DFT results

Q: What does r2SCAN give for half-Heusler LiMgP (F-43m, No. 216)?
A: The energy of formation is -0.91 eV per atom.

Q: What does r²SCAN+rVV10 give for orthorhombic K2Cu2PTe (Pmmn, No. 59)?
A: The energy of formation is -0.49 eV per atom.

Task: estimate the r2SCAN result for hexagonal LuCuSn (P6_3mc, No. 186).
Answer: energy of formation -0.60 eV per atom

Task: estimate the r²SCAN+rVV10 result for trigonal TaSeS (P-3m1, No. 164).
Answer: energy of formation -1.07 eV per atom

Task: estimate the r2SCAN result for PdH (P63mc).
Answer: energy of formation -0.06 eV per atom

Task: estimate the r2SCAN result for cubic Li2Pt3B (P4_332, No. 212).
Answer: energy of formation -0.60 eV per atom

In the lab, CuWO4 (P-1) shows a formation enthalpy of -1105 kJ/mol (298 K).
Task: estimate the r2SCAN result for triclinic CuWO4.
Answer: energy of formation -1.80 eV per atom

Measurements on SbBr3 (phase not stated) find a formation enthalpy of -61 kcal/mol.
Q: What does r²SCAN+rVV10 give for SbBr3 (R-3)?
A: The energy of formation is -0.65 eV per atom.

Task: estimate the r2SCAN result for LaRhH3 (Cmcm).
Answer: energy of formation -0.64 eV per atom

Q: What does PBEsol give for tetragonal BaAu2Si2 (I4/mmm, No. 139)?
A: The energy of formation is -0.52 eV per atom.

Q: What does r2SCAN give for monoclinic CaGeP2Se6 (P2_1, No. 4)?
A: The energy of formation is -0.60 eV per atom.

Q: What does r2SCAN give for hexagonal Mg3AgAl3Si2 (P-62m, No. 189)?
A: The energy of formation is -0.10 eV per atom.

Q: What does r2SCAN give for orthorhombic AgO2 (Cccm, No. 66)?
A: The energy of formation is 0.09 eV per atom.

Task: estimate the r2SCAN result for orthorhombic ordered Ga0.5Al0.5Cl2 (Pnna, No. 52).
Answer: energy of formation -1.48 eV per atom

Task: estimate the r²SCAN+rVV10 result for rhombohedral MnCl3 (R3, No. 146).
Answer: energy of formation -1.39 eV per atom

Q: What does r²SCAN+D4 give for rhombohedral RhTe6Br3 (R-3c, No. 167)?
A: The energy of formation is -0.35 eV per atom.